{"compound": "TaPt2(001) surface", "space_group": "Pnma, No. 62", "system": "12.8-Å-thick slab", "method": "HSE06", "calculated E_gap [eV]": 0.00}